We ran HISS on Y_U in ReUB3 in P63/mmc, hexagonal (1 in 6) and found that its near-Fermi-level density of states (DOS, window half-width ≈ 0.4 eV) is 0.219 states/eV per atom.
When Ba2AlGa3O8 in P3 is calculated with r²SCAN, the formation energy is -2.6 eV/atom.
We ran HISS on a Zn2CdSSe2(100) slab in I-4m2, tetragonal (6.0 Å film) and found that its calculated Eg^dir is 2.974 eV.
We ran r²SCAN on Si_Al (site 2 of 2) in Al2InN3 in R3, rhombohedral (1 in 8) and found that its a-axis lattice constant is 5.627 angstrom, its unit-cell parameter c is 15.78 angstrom, its mean distance between the dopant and its 4 nearest neighbours is 1.769 angstrom and its change in cell volume per atom is 0.021 %.
When the (010) surface of Ge2SeTe in Cm (8.1 Å film) is calculated with LAK, the E_vac − E_VBM is 4.9 eV.
When YSeO3F in P21/m, monoclinic is calculated with PBEsol, the calculated Eg^dir is 3.994 eV.
We ran r²SCAN on a Pt4BaSi4(100) slab in I4/m, tetragonal (12.7 Å film) and found that its mean nearest-neighbour (NN) spacing is 2.472 angstrom, its z_max − z_min of the slab's atomic positions is 11.23 angstrom and its smallest interatomic separation is 2.318 angstrom.
We ran PBEsol on Au_Pd (site 2 of 7) in Pd13Pt3 in Amm2, orthorhombic (1 in 26) and found that its near-Fermi-level density of states (DOS, window half-width ≈ 0.4 eV) is 1.627 states/eV per atom.
When the (11-20) surface of RaRhF6 in R-3m (7.6 Å film) is calculated with r²SCAN, the E_vac − E_VBM is 7.3 eV.
We ran WC on H_i⁰ in CsH2N in P1, triclinic (52-atom cell) and found that its calculated largest energy gap near the Fermi level is 1.632 eV and its calculated energy separation between the highest filled and lowest empty states is 0.000 eV.
We ran MACE-MPA-0 (machine-learned potential) on NiMg2S4 in Imma, orthorhombic and found that its mean atomic volume is 20 A^3/atom.
When MnNi3Te4 in P-43m is calculated with MS1 (remark: not the ground state), the near-Fermi-level density of states (DOS, window half-width ≈ 0.4 eV) is 0.743 states/eV per atom, the spin polarization near the Fermi level is 9.36 % and the largest single-site spin moment (m_max) is 3.449 μB.
We ran r²SCAN on a NiPdF6(10-10) slab in R-3, rhombohedral (7.1 Å film) and found that its largest single-site spin moment (m_max) is 1.738 μB.
We ran PBEsol on Ni4Co2Zr in I4/mmm, tetragonal and found that its mean atomic volume is 12 A^3/atom.
When Nb10Ta in C2/m, monoclinic is calculated with PET-MAD-S 1.6 (machine-learned potential), the compression modulus is 109 GPa.
When anti-NiAs-type niobium mononitride is calculated with mBEEF, the near-Fermi-level density of states (DOS, window half-width ≈ 0.4 eV) is 0.200 states/eV per atom.
We ran LDA on a neutral Ge vacancy in Ni5Ge2 in Cccm (28-atom cell, Ni-rich) (remark: doubtful: it includes the strain energy of another functional's geometry) and found that its energy of formation is 2.0 eV.
When K_Sr (16-fold site) in Ag11Sr3 in C2/m, monoclinic (1 in 6) is calculated with PBEsol, the a-axis lattice constant is 14.32 angstrom, the unit-cell parameter b is 9.829 angstrom, the unit-cell parameter c is 4.602 angstrom, the mean distance between the dopant and its 16 nearest neighbours is 3.399 angstrom and the change in cell volume per atom is 0.145 %.
When a neutral Al vacancy (site 5 of 8) in Al8PAs5Sb2 in Cm (32-atom cell, from the pure elements) is calculated with BEEF-vdW (remark: doubtful: it includes the strain energy of another functional's geometry), the energy of formation is 2.2 eV.
We ran r²SCAN on the (101) surface of TaNb4Ga3 in I4/mcm (9.1 Å film) and found that its mean nearest-neighbour (NN) spacing is 2.664 angstrom, its z_max − z_min of the slab's atomic positions is 7.551 angstrom and its smallest interatomic separation is 2.556 angstrom.
We ran r²SCAN on N_i⁰ in Pd9VTa2 in P4/mmm, tetragonal (24-atom cell) (remark: not the ground state; doubtful) and found that its largest single-site spin moment (m_max) is 1.522 μB.
We ran PBEsol+DMFT on Ir3Rh15Al17Ga in Cm and found that its highest long-lived on-site d-electron moment in the paramagnetic (PM) phase is 0.058 μB and its largest equal-time local magnetic moment of any d shell is 1.127 μB.
We ran HSE06 on an AuPd2Zr(100) slab in I4/mmm, tetragonal (4.0 Å film) and found that its calculated VBM–CBM gap is 0.0 eV.
We ran AM05 on Pb substituting for Al in BaPd2Al in R-3m (1 in 8) and found that its near-Fermi-level density of states (DOS, window half-width ≈ 0.4 eV) is 0.502 states/eV per atom.
We ran PBEsol on Rb3OI in P63/mmc and found that its formation energy is -1.3 eV/atom.
When a Pd2PtZr(001) slab in Cmcm, orthorhombic (9.2 Å film) is calculated with HSE06, the electron work function is 4.8 eV.
We ran PBEsol+SOC on a (110) film of ScLa2 (about 10 Å thick) and found that its electron work function is 2.9 eV.
We ran r²SCAN on RbCaVI5Cl in P1 and found that its largest single-site spin moment (m_max) is 1.972 μB and its E_mix (ref. RbCaVCl6 and RbCaVI6, both P312) is -25.03 meV per atom.
When Ti4Ni3Ag5Al4 in P-43m is calculated with r²SCAN, the volumetric mass density is 7.048 g/cm³, the mean nearest-neighbour (NN) spacing is 2.650 angstrom, the a-axis lattice constant is 6.207 angstrom, the average distance from Ag to its 8 nearest neighbors is 2.702 angstrom and the average distance from Ni to its 8 nearest neighbors is 2.666 angstrom.
When Co3CuAl2 in P4mm is calculated with PET-OMat-S (machine-learned potential), the lowest zone-centre optic mode frequency (negative when imaginary) is 137.2 cm⁻¹.
When Ge substituting for In in Ba5Pt2In in Fmmm (1 in 4) is calculated with HSE06, the near-Fermi-level density of states (DOS, window half-width ≈ 0.4 eV) is 0.575 states/eV per atom.
We ran WC on La3GaAl3 in P-1 (remark: doubtful: the cells may differ in a second way, such as a distortion that only some of them made, so their differences needn't come from the stated change) and found that its near-Fermi-level density of states (DOS, window half-width ≈ 0.4 eV) is 0.697 states/eV per atom.